When Zn3Al in P-6m2 is calculated with WC, the lowest ω_opt(Γ) (< 0 if imaginary) is 67.31 1/cm. When Ba2Nb2O7 in C2/m (at 8 GPa) is calculated with r²SCAN, the lowest ω_opt(Γ) (< 0 if imaginary) is -73.54 1/cm. We ran N12 on Rb2LiGaF6 in Fm-3m and found that its lowest ω_opt(Γ) (< 0 if imaginary) is 102.7 1/cm, its orientationally averaged electronic relative permittivity εr,∞ is 2.162, its long-wavelength refractive index n∞ averaged over polarisation directions is 1.470 and its double refraction (ne − no) is 0.000. When Ti6Nb2VZn3 in Cmmm ((001) in-plane biaxial strain of +2.4%, no out-of-plane cell relaxation) is calculated with GGA-PBEsol, the lowest ω_opt(Γ) (< 0 if imaginary) is 52.83 1/cm. We ran PET-OMat-S (machine-learned potential) on TiV2Ir in P42/mmc and found that its lowest ω_opt(Γ) (< 0 if imaginary) is 128.9 1/cm. When Ba4GeS5 in I4 is calculated with r²SCAN, the lowest ω_opt(Γ) (< 0 if imaginary) is -84.22 1/cm, the orientationally averaged electronic relative permittivity εr,∞ is 5.121, the long-wavelength refractive index n∞ averaged over polarisation directions is 2.263 and the double refraction (ne − no) is -0.145. We ran PET-OMat-S (machine-learned potential) on HfTiMoNi in P4mm and found that its lowest ω_opt(Γ) (< 0 if imaginary) is 95.24 1/cm. We ran GGA-PBEsol on Y2MoAl3 in R-3m and found that its lowest ω_opt(Γ) (< 0 if imaginary) is 131.6 1/cm, its basal-plane ρe-ph at room temperature is 60.25 μΩ-cm, its phonon contribution to the c-axis resistivity at room temperature is 59.45 μΩ-cm, its electron-phonon coupling strength λ is 0.505 and its electron MFP at room temperature is 3.338 nm. We ran vdW-DF-C09 on RbLiCdF6 in P312 and found that its lowest ω_opt(Γ) (< 0 if imaginary) is 62.93 1/cm. When ZrVCSi in P-3m1 is calculated with GGA-PBEsol, the lowest ω_opt(Γ) (< 0 if imaginary) is 107.2 1/cm, the basal-plane ρe-ph at room temperature is 20.60 μΩ-cm, the phonon contribution to the c-axis resistivity at room temperature is 43.18 μΩ-cm, the electron-phonon coupling strength λ is 0.329 and the electron MFP at room temperature is 7.188 nm. When AgRu7 in P4/mmm (at the lattice parameters of AgCu7) is calculated with SevenNet-0 (machine-learned potential), the lowest ω_opt(Γ) (< 0 if imaginary) is 58.52 1/cm. When KAg2SbSe4 in I-42m (+1% biaxial strain parallel to (100)) is calculated with MACE-MPA-0 (machine-learned potential), the lowest ω_opt(Γ) (< 0 if imaginary) is 16.55 1/cm.